compound & system & functional & remark & result \\
\hline
solid Hf(C7H7)(C5H5) (C7H7 has SMILES C1=CC=C[CH-]C=C1) & molecular crystal, space group Pnma, 4 formula units per primitive cell, hypothetical packing copied from the Zr analogue & PBE0-D4//rev-vdW-DF2 & the same calculation in rev-vdW-DF2 missed its lab check on differences between like compounds & electronic energy change on sublimation (no vibrational terms) 92.8 kJ/mol; ΔH_sub(298 K) 86.7 kJ/mol; D4 dispersion contribution to the static sublimation energy 89.9 kJ/mol \\
solid Ru(C12H12) (C12H12 has SMILES c1c[cH-]c(CCc2ccc[cH-]2)c1) & molecular crystal, space group Pbca, 8 formula units per primitive cell, hypothetical packing copied from the Fe analogue & r2SCAN-D4//rev-vdW-DF2 & the same calculation in rev-vdW-DF2 missed its lab check on differences between like compounds & electronic energy change on sublimation (no vibrational terms) 84.8 kJ/mol; molar enthalpy of sublimation at T = 298 K, taken as the electronic sublimation energy minus 2RT 79.8 kJ/mol; D4 dispersion contribution to the static sublimation energy 53.0 kJ/mol \\
solid Ir(C15H27Si)(C6H10) (C15H27Si has SMILES Cc1c(C)c([Si](C)(C)C(C)(C)C)[c-](C)c1C, C6H10 has SMILES C=C(C)C(=C)C) & molecular crystal, SG P-1, 2 f.u./primitive cell, hypothetical packing modeled on the Rh analog & r2SCAN-D4//rev-vdW-DF2 & the same calculation in rev-vdW-DF2 missed its lab check on differences between like compounds & electronic energy change on sublimation (no vibrational terms) 113.9 kJ/mol; molar enthalpy of sublimation at T = 298 K, taken as the electronic sublimation energy minus 2RT 108.9 kJ/mol; D4 dispersion contribution to the static sublimation energy 81.5 kJ/mol \\
solid Zn(tmeda)(C3H9SSi)2 (C3H9SSi has SMILES C[Si](C)(C)[S-]) & crystalline molecular solid, C2/c, 6 formula units per primitive unit cell, crystallographic disorder removed in the model & rev-vdW-DF2 & this method missed its lab check on differences between like compounds; this functional's sublimation energies depend on the pseudopotentials & electronic energy change on sublimation (no vibrational terms) 138.8 kJ/mol; molar enthalpy of sublimation at T = 298 K, taken as the electronic sublimation energy minus 2RT 133.8 kJ/mol; static sublimation energy without molecular relaxation 148.9 kJ/mol; ΔE_intra (crystal conformation → relaxed gas-phase conformation) -10.1 kJ/mol \\
solid W(C11H11)(allyl)(CO)2 (C11H11 has SMILES Cc1ccc(C)[c-]2cccc12) & molecular crystal, space group P21/c, 4 formula units per primitive cell, hypothetical packing copied from the Mo analogue & PBE0-D4//rev-vdW-DF2 & the same calculation in rev-vdW-DF2 missed its lab check on differences between like compounds & electronic energy change on sublimation (no vibrational terms) 111.4 kJ/mol; molar enthalpy of sublimation at T = 298 K, taken as the electronic sublimation energy minus 2RT 106.4 kJ/mol; D4 dispersion contribution to the static sublimation energy 111.7 kJ/mol \\
sublimation 1/2 Al2(C7H16NO2)2(Me)4(s) → AlC9H22NO2(g) (C7H16NO2 has SMILES COCCNCC(C)(C)[O-]) & P-1 molecular crystal with 2 formula units in the primitive unit cell & r2SCAN-D4//rev-vdW-DF2 & the same calculation in rev-vdW-DF2 missed its lab check on differences between like compounds & electronic energy change on sublimation (no vibrational terms) 133.0 kJ/mol; molar enthalpy of sublimation at T = 298 K, taken as the electronic sublimation energy minus 2RT 128.0 kJ/mol \\
solid-to-gas transition of ZnCl₂ & sheet structure in P42/nmc, primitive cell of 2 formula units & PBE0-D4//rev-vdW-DF2 & the same calculation in rev-vdW-DF2 missed its lab check on differences between like compounds & electronic energy change on sublimation (no vibrational terms) 148.2 kJ/mol; ΔH_sub(298 K) 144.7 kJ/mol; D4 dispersion contribution to the static sublimation energy 50.9 kJ/mol \\
the sublimation Ta2Cl10(s) → Ta2Cl10(g) & molecular crystal, space group C2/m, 3 formula units per primitive cell & PBE0-D4//rev-vdW-DF2 & the same calculation in rev-vdW-DF2 missed its lab check on differences between like compounds & electronic energy change on sublimation (no vibrational terms) 104.9 kJ/mol; ΔH_sub(298 K) 99.7 kJ/mol; D4 dispersion contribution to the static sublimation energy 126.5 kJ/mol \\
solid Zr(C17H16)(Me)2 (C17H16 has SMILES CC(C)(c1ccc[cH-]1)c1cc[c-]2ccccc12) & P-1 molecular crystal with 2 formula units in the primitive unit cell & r2SCAN+rVV10//rev-vdW-DF2 & the same calculation in rev-vdW-DF2 missed its lab check on differences between like compounds & electronic energy change on sublimation (no vibrational terms) 132.0 kJ/mol; molar enthalpy of sublimation at T = 298 K, taken as the electronic sublimation energy minus 2RT 127.1 kJ/mol \\
solid Ca(C14H23)2(thf) (C14H23 has SMILES CC(C)c1cc(C(C)C)c(C(C)C)[cH-]1) & molecular crystal, space group C2/c, 2 formula units per primitive cell, hypothetical packing copied from the Sr analogue & r2SCAN+rVV10//rev-vdW-DF2 & the same calculation in rev-vdW-DF2 missed its lab check on differences between like compounds & electronic energy change on sublimation (no vibrational terms) 180.0 kJ/mol; molar enthalpy of sublimation at T = 298 K, taken as the electronic sublimation energy minus 2RT 175.1 kJ/mol \\
solid Sn(C10H22Se2)Cl4 (C10H22Se2 has SMILES CCCC[Se]CC[Se]CCCC) & C2/c molecular crystal with 2 formula units in the primitive unit cell & PBE0-D4//rev-vdW-DF2 & the same calculation in rev-vdW-DF2 missed its lab check on differences between like compounds & electronic energy change on sublimation (no vibrational terms) 169.3 kJ/mol; ΔH_sub(298 K) 165.0 kJ/mol; D4 dispersion contribution to the static sublimation energy 137.5 kJ/mol \\
Mo(C₆H₆)₂ in solid form & molecular crystal, space group Pa-3, 4 formula units per primitive cell, hypothetical packing copied from the Cr analogue & r2SCAN-D4//rev-vdW-DF2 & the same calculation in rev-vdW-DF2 missed its lab check on differences between like compounds; the crystal wasn't fully relaxed & electronic energy change on sublimation (no vibrational terms) 90.2 kJ/mol; ΔH_sub(298 K) 85.4 kJ/mol; D4 dispersion contribution to the static sublimation energy 58.4 kJ/mol \\